Crystal  Case  Method  Remark  Result
amorphous In-Zn oxide (In:Zn = 2:1)  In atom (bonded to 6 O at 2.04 to 2.35 Å), defect-free, quenched sample 6  r2SCAN  such values missed their lab check, which had only other elements; a learned potential made the glass  quadrupole coupling C_Q of ¹¹⁵In -328 MHz; field-gradient asymmetry η 0.16
amorphous In-Ga-Zn-O (In:Ga:Zn = 5:1:6)  In atom (bonded to 5 O and 1 H; to 5 O without the defect; 2.42 Å from the defect) at an O vacancy with one H 2.4 Å away (charge -1; as H on metal; the missing O was bonded to 1 In and 2 Zn; the metals nearest to the vacant site are Zn at 1.5 Å, Zn at 1.6 Å, In at 2.4 Å, Zn at 2.8 Å and Zn at 2.9 Å)  LAK on r2SCAN geometries  such values missed their lab check, which had only other elements; a learned potential made the glass; it may ionize in a larger cell; metals trap two of the electrons, and in HSE06 such forms are almost never as stable as charge +1  quadrupole coupling C_Q of ¹¹⁵In -159 MHz
amorphous In-Ga-Zn-O (In:Ga:Zn = 2:3:1)  In atom (bonded to 5 O; 2.59 Å from the defect) at an O vacancy holding two H (charge 0; as two H on metals; the missing O was bonded to 2 In and 2 Ga; nearest metals Ga at 2.2 Å, In at 2.3 Å, In at 2.4 Å, Ga at 2.5 Å and In at 3.4 Å)  r2SCAN  such values missed their lab check, which had only other elements; a learned potential made the glass  quadrupole coupling C_Q of ¹¹⁵In 307 MHz; field-gradient asymmetry η 0.54
amorphous indium gallium oxide with an atomic In:Ga ratio of 3:1  In atom (bonded to 6 O at 2.09 to 2.25 Å) (the higher in coupling of 2 such), defect-free, melt-quenched sample 6  r2SCAN  such values missed their lab check, which had only other elements; a learned potential made the glass  quadrupole coupling C_Q of ¹¹⁵In 145 MHz; field-gradient asymmetry η 0.50
amorphous indium gallium oxide with an atomic In:Ga ratio of 1:1  In atom (bonded to 5 O; 3.85 Å from the defect) at interstitial H (charge -1; as H on metal; nearest metals In at 1.8 Å, In at 2.2 Å, In at 2.5 Å, Ga at 3.0 Å and Ga at 3.2 Å)  HSE06 on r2SCAN geometries  such values missed their lab check, which had only other elements; a learned potential made the glass; usually not the lowest form at this charge; the sign means little, as η is near 1  quadrupole coupling C_Q of ¹¹⁵In 101 MHz
amorphous indium zinc oxide with an atomic In:Zn ratio of 5:1  In atom (bonded to 5 O; to 4 O without the defect; 2.58 Å from the defect) at interstitial H (charge -1; as a hydroxyl; nearest metals Zn at 2.5 Å, In at 2.6 Å, In at 2.9 Å, In at 2.9 Å and In at 3.0 Å)  r2SCAN  such values missed their lab check, which had only other elements; a learned potential made the glass; it may ionize in a larger cell; metals trap two of the electrons, and in HSE06 such forms are almost never as stable as charge +1  quadrupole coupling C_Q of ¹¹⁵In 81 MHz; field-gradient asymmetry η 0.60
amorphous In-Ga-Zn-O (In:Ga:Zn = 1:2:1)  In atom (bonded to 6 O; 3.68 Å from the defect) at interstitial H (charge -1; as H on metal; nearest metals Ga at 1.5 Å, Ga at 2.6 Å, Ga at 2.8 Å, Ga at 3.4 Å and Zn at 3.4 Å)  r2SCAN  such values missed their lab check, which had only other elements; a learned potential made the glass; usually not the lowest form at this charge; includes a lasting rearrangement of the glass  quadrupole coupling C_Q of ¹¹⁵In 192 MHz; field-gradient asymmetry η 0.42
amorphous In-Ga oxide (In:Ga = 2:1)  In atom (bonded to 6 O; 3.02 Å from the defect) at interstitial H (charge -1; as H on metal; nearest metals In at 1.8 Å, In at 1.9 Å, In at 2.9 Å, In at 3.0 Å and Ga at 3.7 Å)  LAK on r2SCAN geometries  such values missed their lab check, which had only other elements; a learned potential made the glass; usually not the lowest form at this charge  quadrupole coupling C_Q of ¹¹⁵In 172 MHz
amorphous In-Ga-Zn-O (In:Ga:Zn = 3:1:1)  In atom (bonded to 5 O at 2.07 to 2.32 Å), defect-free, melt-quenched sample 8  r2SCAN  such values missed their lab check, which had only other elements; a learned potential made the glass  quadrupole coupling C_Q of ¹¹⁵In 218 MHz; field-gradient asymmetry η 0.35
amorphous In-Ga-Zn-O (In:Ga:Zn = 10:1:1)  In atom (bonded to 5 O; 3.94 Å from the defect) at interstitial H (charge +1; as a hydroxyl; nearest metals In at 2.5 Å, In at 2.6 Å, In at 2.6 Å, In at 2.7 Å and In at 3.2 Å)  r2SCAN  such values missed their lab check, which had only other elements; a learned potential made the glass  quadrupole coupling C_Q of ¹¹⁵In 155 MHz; field-gradient asymmetry η 0.67
In2O3 in the amorphous phase  In atom (bonded to 6 O at 2.18 to 2.29 Å), defect-free, melt-quenched sample 5  r2SCAN  such values missed their lab check, which had only other elements; a learned potential made the glass  quadrupole coupling C_Q of ¹¹⁵In 174 MHz; field-gradient asymmetry η 0.55
amorphous In-Ga-Zn oxide (In:Ga:Zn = 5:1:3)  In atom (bonded to 6 O; 3.95 Å from the defect) at an O vacancy holding one H (charge +1; as H on metal; the missing O was bonded to 2 In and 2 Zn; nearest metals Zn at 1.8 Å, In at 2.2 Å, In at 2.2 Å, Zn at 2.9 Å and Zn at 3.5 Å)  HSE06 on r2SCAN geometries  such values missed their lab check, which had only other elements; a learned potential made the glass  quadrupole coupling C_Q of ¹¹⁵In -145 MHz
amorphous In-Ga-Zn-O (In:Ga:Zn = 1:1:2)  In atom (neighbours O at 2.08, 2.11, 2.17, 2.18, 2.26 and 2.28 Å; nearest metal In at 3.09 Å; 2.71 Å from the defect) at interstitial H (charge +1; as a hydroxyl; nearest metals In at 2.7 Å, In at 2.8 Å, Zn at 2.9 Å, Zn at 2.9 Å and Ga at 3.1 Å)  r2SCAN  such values missed their lab check, which had only other elements; a learned potential made the glass  quadrupole coupling C_Q of ¹¹⁵In -100 MHz; field-gradient asymmetry η 0.53
amorphous In-Ga-Zn oxide (In:Ga:Zn = 2:1:2)  In atom (bonded to 5 O at 2.09 to 2.25 Å), defect-free, quenched sample 6  HSE06 on r2SCAN geometries  such values missed their lab check, which had only other elements; a learned potential made the glass  quadrupole coupling C_Q of ¹¹⁵In 168 MHz
amorphous In-Ga-Zn-O (In:Ga:Zn = 4:1:1)  In atom (bonded to 6 O; to 5 O without the defect; 3.90 Å from the defect) at an O vacancy with one H 2.5 Å away (charge -1; as H on metal; the missing O was bonded to 4 In; the metals nearest to the vacant site are In at 1.9 Å, In at 2.0 Å, In at 2.0 Å, In at 2.4 Å and In at 3.7 Å)  HSE06 on r2SCAN geometries  such values missed their lab check, which had only other elements; a learned potential made the glass; the structure isn't a minimum in HSE06; it may ionize in a larger cell; metals trap two of the electrons, and in HSE06 such forms are almost never as stable as charge +1; includes a lasting rearrangement of the glass  quadrupole coupling C_Q of ¹¹⁵In -216 MHz
amorphous In-Zn oxide (In:Zn = 1:1)  In atom (bonded to 5 O at 2.04 to 2.32 Å), defect-free, quenched sample 5  r2SCAN  such values missed their lab check, which had only other elements; a learned potential made the glass  quadrupole coupling C_Q of ¹¹⁵In -271 MHz; field-gradient asymmetry η 0.75